compound; space group; case; functional; remark; result
PbZn₆Te₇; R3m, No. 160; -; DFT (r2SCAN); -; theoretical smallest direct gap 1.397 eV
CaCoS₂O₈; C2/m, No. 12; -1% uniaxial deformation along [100]; DFT (PBEsol); -; theoretical VBM–CBM gap 0.35 eV
Lu₃InC; Pm3̄m, No. 221; -; DFT (PBEsol); without LO-TO splitting; ω_max(Γ) 381 cm⁻¹
β-NbPt₃; -; -2.4% isotropic strain within the (010) plane; PBEsol+DMFT; -; "maximum PM-phase persistent d-shell moment 0.062 μ_B; largest instantaneous d-shell moment m_inst 1.707 μ_B; quasiparticle mass enhancement 1.047"
Pt3Ag2Cu2; I4mm; -; optB88-vdW; -; E_form -0.03 eV per atom
SiGeO4; I-4; -; DFT (PBEsol); -; E_form -2.19 eV per atom
NaBaAgHfS₄; I4̄, No. 82; -; WC; -; electron effective mass m* 1.03 m₀
Zr₄RuN₄; I4/m, No. 87; -; PBEsol+DMFT; -; "maximum PM-phase persistent d-shell moment 0.292 μ_B; largest instantaneous d-shell moment m_inst 1.470 μ_B; quasiparticle mass enhancement 1.148"
TiFe₆Ge₄Si₂; P6/mmm, No. 191; +3% uniaxial deformation along [11̄00], cell otherwise fixed; DFT (PBEsol); doubtful; net spin moment 0.00 μB/atom
Al₄C₂SSe; I4̄, No. 82; -; MS2; -; E_form -0.60 eV per atom
WCo₅; Cmmm, No. 65; +2.4% isotropic strain within the (001) plane; BLYP; -; net spin moment 0.72 μB/atom
ZrSnSi₂O₈; I4̄, No. 82; -3% isotropic strain within the (001) plane; DFT (PBEsol); doubtful; harmonic mean of the directional hole effective masses 1.569 m₀
Cr₆GaGe; Pm3̄, No. 200; +1.2% isotropic strain within the (001) plane; DFT (r2SCAN); -; "crystal density 7.925 g/cc; average nearest-neighbour interatomic distance 2.332 angstrom; shortest Ge–X distance (X in the first shell) 2.534 angstrom; longest center-to-vertex distance in the Ge coordination polyhedron 2.563 angstrom; (001) out-of-plane strain -0.757 %"
Cu₆Fe₂GeS₈; P4̄m2, No. 115; -; DFT (r2SCAN); not the ground state; cell volume per atom 17.4 Å³ per atom
AgCu₂PSe₄; I4̄2m, No. 121; -; vdW-DF3-opt1; -; cell volume per atom 21.5 Å³ per atom
Ta₂Nb₂Ru₅Co; C2/m, No. 12; -; hybrid DFT (HSE06); -; DOS near E_F (about ±0.4 eV) 0.311 states/eV per atom